First-principles data

Within PBEsol ΔSCF on r2SCAN+rVV10 geometries, a surface S atom (bonded to 3 Zn, and to Zn of the adsorbate; 2.0 Å below the adsorbate-free surface's top heavy atom) beside the adsorbed product of the step S-H* + ZnEt2 → S-ZnEt* + C2H6 on zinc-blende ZnS(110) with one H2S per top-layer Zn, one third dissociated to SH + H (adsorbed at a surface density of 0.82 × 10¹⁴ per cm²) (remark: its lab check passed, but had no case like this; the surface is metastable, as it has a lower form; the product may have lower forms) is found to have a binding energy E_b of the sulfur 2p3/2 level with respect to the vacuum level of the surface without adsorbates (calibrated to one measured line) of 166.47 eV and a S 2p3/2 relative binding energy (substrate line set to zero) of 0.00 eV.